{"compound": "InGaPSb", "space_group": "P3m1", "system": "+2.4% biaxial strain in the (0001) plane", "method": "PBE", "lowest zone-center optical phonon frequency (negative if imaginary) [cm⁻¹]": 44.27}
{"compound": "Ge2PBr", "system": "nanosheet", "method": "PET-OMAD-S (machine-learned potential)", "lowest zone-center optical phonon frequency (negative if imaginary) [cm⁻¹]": 41.77}
{"compound": "4H-ZnS", "method": "LDA", "lowest zone-center optical phonon frequency (negative if imaginary) [cm⁻¹]": 54.01}
{"compound": "AlInAsSb", "space_group": "Pmm2", "system": "on the lattice of InAlPSb", "method": "PET-OMat-S (machine-learned potential)", "lowest zone-center optical phonon frequency (negative if imaginary) [cm⁻¹]": 49.86}
{"compound": "Al3AsSb2", "space_group": "P3m1", "method": "PBEsol", "lowest zone-center optical phonon frequency (negative if imaginary) [cm⁻¹]": 44.47}
{"compound": "ordered Si0.5Ge0.25Sn0.25", "space_group": "P-4m2", "method": "PBE", "lowest zone-center optical phonon frequency (negative if imaginary) [cm⁻¹]": 78.56}
{"compound": "ordered Si0.25Ge0.75", "space_group": "P-4m2", "system": "+3.6% biaxial strain in the (001) plane, other dimensions held", "method": "PBE", "lowest zone-center optical phonon frequency (negative if imaginary) [cm⁻¹]": 89.23}
{"compound": "Ir2Pt2GeSi", "space_group": "P3m1", "method": "PET-OMat-S (machine-learned potential)", "lowest zone-center optical phonon frequency (negative if imaginary) [cm⁻¹]": 85.22}